Computed values

| Compound | Symmetry | Case | expt. | Method | Remark | Surface energy [J/m2] |
|---|---|---|---|---|---|---|
| orthorhombic MgCu2O3(100) surface | Pmmn, no. 59 | 4.1-Å-thick slab | - | GGA-PBE | - | 0.82 |
| monoclinic CoNiSi2(100) surface | P2_1, no. 4 | 13.4-Å-thick slab | - | GGA-PBE | - | 1.79 |
| hexagonal MoN (molybdenum mononitride) | P6_3/mmc, no. 194 | (11-20) face, 5.6-Å-thick slab | - | LDA | - | 2.83 |
| monoclinic SnGeSb2Se2Te3(010) surface | Cm, no. 8 | 5.9-Å-thick slab | - | GGA-PBEsol | - | 0.16 |
| Sr2HfZrO6 | P21/c | (001) surface, 8.8 Å film | - | MACE-MPA-0 (machine-learned potential) | - | 1.18 |
| trigonal MnCo2(0001) surface | P-3m1, no. 164 | 11.8-Å-thick slab | - | GGA-PBEsol | doubtful: it includes the strain energy of another functional's geometry | 2.60 |
| hcp aluminium(0001) surface | - | 4.7-Å-thick slab | Al (Fm-3m): mean surface energy = 0.98 J/m² | MS2 | doubtful: it includes the strain energy of another functional's geometry | 0.91 |
| monoclinic Ti2CN(010) surface | C2/m, no. 12 | 4.5-Å-thick slab | - | GGA-PBEsol | - | 3.64 |
| β-trigermanium tetranitride(0001) surface | - | 6.2-Å-thick slab | - | GGA-PBE | - | 1.86 |
| monoclinic Na2Be2O3(001) surface | P2_1/c, no. 14 | 12.3-Å-thick slab | - | GGA-PBEsol | - | 0.85 |
| hexagonal HfSe(11-20) surface | P-6m2, no. 187 | 3.5-Å-thick slab | - | SevenNet-l3i5 (machine-learned potential) | - | 1.11 |
| rhombohedral GaAlSb2(11-20) surface | R3m, no. 160 | 6.5-Å-thick slab | - | GGA-PBE | doubtful: it includes the strain energy of another functional's geometry | 0.55 |
| β-Si3N4 | P63/m | (0001) surface, 5.9 Å film | Si3N4 (phase not stated): mean surface energy = 1.8 J/m² (clean powder surface) | GGA-PBEsol | doubtful: it includes the strain energy of another functional's geometry | 2.78 |
| hcp lanthanum metal(0001) surface | P6_3/mmc, no. 194 | 11.9-Å-thick slab | - | GGA-PBEsol | - | 0.81 |
| hexagonal CdZnPF(11-20) surface | P-6m2, no. 187 | 8.1-Å-thick slab | - | GGA-PBEsol | - | 0.36 |
| monoclinic Sb4Se3Te3(010) surface | C2/m, no. 12 | 4.2-Å-thick slab | - | SevenNet-l3i5+D3(BJ) (machine-learned potential) | - | 0.35 |
| monoclinic ZrTiO4 (zirconium titanate) | C2/m, no. 12 | (001) face, 14.4-Å-thick slab | - | MACE-MPA-0 (machine-learned potential) | - | 1.23 |
| zinc-blende indium monoantimonide(110) surface | F-43m, no. 216 | 9.2-Å-thick slab | - | GGA-PBE | doubtful: it includes the strain energy of another functional's geometry | 0.33 |
| tetragonal HfTiN2(110) surface | P4/mmm, no. 123 | 8.8-Å-thick slab | - | PET-MAD-S 1.6 (machine-learned potential) | - | 1.33 |
| hexagonal HfZrN2(11-20) surface | P-6m2, no. 187 | 7.9-Å-thick slab | - | r²SCAN | doubtful: it includes the strain energy of another functional's geometry | 2.63 |
| orthorhombic HfNiGe2(100) surface | Pmn2_1, no. 31 | 3.9-Å-thick slab | - | GGA-PBEsol | - | 1.35 |
| trigonal SrCdSnH2(11-20) surface | P3m1, no. 156 | 14.2-Å-thick slab | - | r²SCAN | - | 0.54 |
| orthorhombic Ca2Ag7(001) surface | Cmcm, no. 63 | 14.3-Å-thick slab | - | SCAN | doubtful: it includes the strain energy of another functional's geometry | 0.88 |
| rhombohedral In2Ga3As4Sb(11-20) surface | R3m, no. 160 | 4.2-Å-thick slab | - | r²SCAN | - | 0.46 |